Simulation summary

HfZrB4 (space group Immm); r²SCAN; volume: 10.1 Å³/atom
Sr2CoO2Cl2 (space group I4/mmm); BLYP; volume: 19.4 Å³/atom
In6N2PAs3 (space group P3m1); MACE-MPA-0 (machine-learned potential); volume: 24.3 Å³/atom
CaOF (space group C2/m); r²SCAN; volume: 13.2 Å³/atom
orthorhombic TaTi₂ intermetallic (space group Cmmm, No. 65); r²SCAN+D3(BJ); volume: 17.0 Å³/atom
tetragonal ScNbSn intermetallic (space group P4/nmm, No. 129); TM; volume: 21.3 Å³/atom
cubic Nb₂CrMn intermetallic (space group Fm3̄m, No. 225), [001] axis strained uniaxially by +2%; HISS; volume: 14.5 Å³/atom
trigonal Li₃F₂Cl (space group P3̄m1, No. 164); GGA-PBEsol; volume: 10.7 Å³/atom